First-principles data

α-Al2O3 (R-3c), Cu on Al's site, charge -2, Cu relaxed off the site, no free-carrier scattering, 1e20 defects/cm³, averaged over directions by HSE06 (partly with r2SCAN force constants) + T-matrix and Boltzmann transport (remark: the same calculation in r2SCAN missed its lab check on dopants that give free carriers; may not be converged in the phonon mesh) => lattice thermal conductivity at 300 K (with only the defect's mass change) 33.5 W/(m K)
bare (110) face of molybdenum, reaction Ru(tmm)(CO)3 → C7H5O3Ru* + H* (by C-H scission; Ru(tmm)(CO)3 = tricarbonyl(trimethylenemethane)ruthenium) at a full inhibitor layer of ethanol (bound by EtOH → C2H5O* + ½ H2; 5.9 per nm²), cell footprint 1.54 nm² by r2SCAN+rVV10 (remark: an unconfirmed saddle; the inhibitors move aside, over an unknown barrier) => Bader charge of the reacting C atom at the transition state -0.56 e, Bader charge of the reacting H atom at the transition state -0.15 e
I adatom on Ru(0001) precovered with 11.8 O atoms per nm², 1.02 nm² of surface per periodic cell by optB88-vdW//rev-vdW-DF2 (remark: the same calculation in rev-vdW-DF2 missed its lab check on clean surfaces) => adsorption energy (negative if bound) -2.24 eV, change in adsorption energy from the clean surface (positive if weaker) 1.36 eV
anatase-type TiO2 containing 2 interstitial H and 1 Ti-site Ba for every 8 formula units, lowest in energy of the arrangements tried, cell shape and volume relaxed, space group P1, parent anatase cell axes with a ≤ b by DFT (PBEsol) (remark: the same calculation in PBEsol on the r2SCAN+rVV10 structure missed its lab check; its symmetry isn't settled) => optical permittivity along a 5.78, optical permittivity along b 5.85, optical permittivity along c 5.45
atomic Cu on a single SnS2 sheet (1T polytype, isolated adatom) by transition-state theory on HSE06//r2SCAN+rVV10 with r2SCAN+rVV10's prefactor (remark: the same calculation in r2SCAN+rVV10 missed its lab check on barriers; may depend on the cell and k-mesh) => rate per path of hopping in the easiest direction (25 °C) 100 s⁻¹, rate per path of hopping in the easiest direction (100 °C) 15000 s⁻¹, rate per path of hopping in the easiest direction (250 °C) 4.7e+06 s⁻¹, rate per path of hopping in the easiest direction (400 °C) 1.1e+08 s⁻¹
aqueous oxidation of the Ge-Ge bond of Ge(SiH3)2(OH)-GeH3 (a cluster model of SiGe) by peracetic acid, 3 extra explicit waters, c(etchant) = 1 mol/L, oxidation in one step by ωB97M-V/C-PCM//B3LYP-D4 (remark: this method missed its lab check; probably too high, as this functional overestimates saddles with a long O-O bond) => Gibbs energy of the transition state relative to the separated reactants (3 Ge-O bonds form, Ge-Ge breaks and O-O breaks, 25 °C) 132.9 kJ/mol
gas-phase reaction Ti(NMe2)3(OH) → Ti(NMe2)2(OH) + NMe2 by ωB97M(2)//PBE0-D3(BJ) (remark: not checked against measurements) => bond dissociation enthalpy at 298 K 331.7 kJ/mol
NbF5 (C2/m, no. 12) by r2SCAN+rVV10//rev-vdW-DF2 (remark: not checked against measurements; has imaginary modes) => harmonic enthalpy of formation at 298 K (from solid Nb and F2 gas at 1 bar) -3.342 eV/atom
Bi single atom + V_Se(top) + V_Se(bottom), nearest pair, in free-standing 1T-HfSe2 monolayer by HSE06+rVV10 on r2SCAN+rVV10 geometries (remark: the same calculation in r2SCAN+rVV10 missed its lab check; may not be converged; the empty opening is metastable) => binding energy (at its deepest site, against the free atom, positive if bound) 4.27 eV, energy relative to the free atom (at the transition state for passing through) -2.52 eV, energy relative to an adatom on the pristine sheet (at its deepest site) -3.95 eV, energy relative to an adatom on the pristine sheet (at the transition state for passing through) -2.20 eV
(Ca, Ti)-codoped w-AlN with Ca on 16.7% and Ti on 16.7% of cation sites, (0001) film, +2% biaxial strain, one Al32Ca8Ti8N48 SQS by DFT-LDA (remark: the same calculation in r2SCAN+rVV10 missed its lab check) => optical permittivity perpendicular to c 5.67, optical permittivity along c 5.94
gas-phase reaction BMe2(O2CH) → BHMe2 + CO2 by transition-state theory on PBE0-D3(BJ) (remark: not checked against measurements) => log10 of the high-pressure rate constant in s⁻¹ (200 °C) -1.1, log10 of the high-pressure rate constant in s⁻¹ (300 °C) 1.5, log10 of the high-pressure rate constant in s⁻¹ (400 °C) 3.4
In-Ga-Zn oxide (amorphous, 1:1:4 metal atomic ratio), O atom (neighbours Ga at 1.92 Å (which has 4 O), Ga at 1.98 Å (4 O), Zn at 2.06 Å (4 O), Zn at 2.09 Å (4 O); 1.46 Å from the defect) at an O vacancy (charge +2; the missing O was bonded to 1 In, 1 Ga and 2 Zn; nearest metals Zn at 1.7 Å, Zn at 2.1 Å, Ga at 2.3 Å, In at 2.7 Å and Zn at 3.1 Å) by r2SCAN with a full core hole (remark: such values missed their lab check; a learned potential made the glass) => shift of the onset of the O K-edge absorption (relative to the same atom without the defect) 0.41 eV, shift of the centroid of the O K-edge absorption (relative to the same atom without the defect) -0.67 eV
Ti(0001) with adsorbed HCl and no other surface species or termination layer, coverage 0.84 per nm², reacted: split into Cl (on Ti) and H (on Ti), 1 Cl-H bond opened by rev-vdW-DF2 (remark: the program warned about an electronic state) => shortest bond from adsorbate Cl to surface Ti 2.49 Å
Ta (Im-3m, no. 229), uniaxial tension along [100] superimposed on a constant hydrostatic tensile stress of 2 GPa, other stress components relaxed, stress and strain relative to the hydrostatic state by r2SCAN meta-GGA => distance between the Ta-Ta neighbours that the load stretches most (at 0% tensile strain) 3.314 Å, distance between the Ta-Ta neighbours that the load stretches most (at 1% tensile strain) 3.347 Å, distance between the Ta-Ta neighbours that the load stretches most (at 2.5% tensile strain) 3.397 Å, distance between the Ta-Ta neighbours that the load stretches most (at 5% tensile strain) 3.480 Å, distance between the Ta-Ta neighbours that the load stretches most (at 7.5% tensile strain) 3.563 Å, distance between the Ta-Ta neighbours that the load stretches most (at 10% tensile strain) 3.645 Å
Si(100) 2×1 with both atoms of every dimer bearing one H, etch step (*Si)2(*SiH)SiF + HF(g) + H2O(g) → (*Si)(*SiH)SiF2 + *SiH + H2O(g) (HF breaking the Si-Si back bond, with H2O as the proton's relay), simulation cell with a 1.18 nm² cross-section parallel to the surface by r2SCAN+rVV10 (remark: the saddle covers only a later part of the step) => lower bound on the transition state's imaginary frequency 146 cm-1
bare (101) surface of anatase TiO2, surface Ti atom (bonded to 5 O, and to Cl of the adsorbate; 0.7 Å below the adsorbate-free surface's top heavy atom; one of 2 alike) beside reacted MoOCl4 (split into Cl3MoO (on O and Ti) and Cl (on Ti)), coverage 0.86 × 10¹⁴ cm⁻² by HSE06 ΔSCF on r2SCAN+rVV10 geometries (remark: its lab check passed, but had no case like this; its calibration, in a metal, may not carry over; other products may be lower; less sure for a transition metal in a compound) => core-level Ti 2p3/2 binding energy (from the vacuum level of the adsorbate-free surface, calibrated to one measured line) 463.48 eV
gaseous Co(NO), name: nitrosylcobalt by ωB97M-V//ωB97X-D3(BJ) (remark: a ground state's spin is unsure; spin-contaminated; lacks the spin-orbit correction) => ground-state spin multiplicity 1
gas-phase dissociative electron attachment e⁻ + TeCl(OiPr) → Te(OiPr) + Cl⁻ by ωB97M-V//ωB97X-D3(BJ) (remark: not checked against measurements) => thermochemical threshold energy at 0 K -0.87 eV
Si-doped antipolar orthorhombic Pbca ZrO2 with 6.25% of the cation sites occupied by Si, εxx = εyy = -2% referred to the polar phase's (111) plane, this phase's own lowest-energy orientation, one SQS realization, Zr30Si2O64 by r2SCAN+rVV10 => effective coordination number of Si 4.3, mean bond length of Si 1.714 Å, effective coordination number of Zr 6.7, mean bond length of Zr 2.135 Å, effective coordination number of O 3.1, mean bond length of O 2.081 Å
fluorine substituting for oxygen in amorphous InGaZnO4 with a low density of 5.24 g/cm³, O site originally coordinated by Ga (1.82 Å), Zn (1.90 Å) and In (2.11 Å) by HISS (remark: a learned potential made the glass; not checked against measurements; one site in one model) => reaction energy of filling the O vacancy (negative if favourable) (from ½F2, charge 0 when empty and +1 when filled, Fermi level at the conduction band minimum) -4.11 eV, reaction energy of filling the O vacancy (negative if favourable) (from ½F2, charge +2 when empty and +1 when filled, Fermi level at the conduction band minimum) -5.64 eV
gaseous NbF5(py), py: pyridine by PBE0-D3(BJ) => dipole moment 6.82 D, HOMO energy -8.72 eV, calculated HOMO-LUMO gap 6.15 eV, zero-point energy 270.1 kJ/mol, standard entropy at 298 K 462 J/(mol K), harmonic wavenumber of the strongest infrared band 670 cm-1
In-Ga-Zn oxide (amorphous, 3:2:1 metal atomic ratio), Ga atom (neighbours O at 1.82, 1.85 and 1.87 Å; nearest metal In at 3.01 Å; 1.54 Å from the defect) with the most spin in its sphere at an O vacancy (charge +1; the missing O was bonded to 3 In and 1 Ga; nearest metals Ga at 1.5 Å, In at 1.9 Å, In at 2.3 Å, In at 2.9 Å and Ga at 3.7 Å) by HSE06 on r2SCAN geometries (remark: not checked against measurements; a learned potential made the glass; this method's Ga and In couplings were 30 to 70% too small in two measured radicals; the isotropic part lacks core polarization; this form is never the stable one in HSE06) => isotropic ⁶⁹Ga hyperfine coupling 907 MHz, principal ⁶⁹Ga hyperfine value (smallest in size) 850 MHz, principal ⁶⁹Ga hyperfine value (middle in size) 854 MHz, principal ⁶⁹Ga hyperfine value (largest in size) 1017 MHz
amorphous WO3 surface bearing 4.1 OH groups per square nanometer, a model of the native oxide on W metal, reaction O-H* + Hf(MeCp)2Me(OMe) → O-Hf(MeCp)2(OMe)* + CH4 (Hf(MeCp)2Me(OMe) = methoxo(methyl)bis(methylcyclopentadienyl)hafnium), 10 Pa gas pressure, 1.46 nm² cell by transition-state theory on rev-vdW-DF2//r2SCAN+rVV10 (remark: this method missed its lab check on sticking probabilities; an approximate top, which may be no true saddle; one patch of a glass that a learned potential made) => log10 of the rate constant of the reaction from the adsorbed state in s⁻¹ (250 °C) 11.8
reaction cyclo[CCHCHCHCH]* → CHCHCHCHC* on Si-terminated ZrSi2(021) (axes c < a < b) by optB88-vdW//rev-vdW-DF2 (remark: the same calculation in rev-vdW-DF2 missed its lab check) => activation barrier from the adsorbed reactant 0.98 eV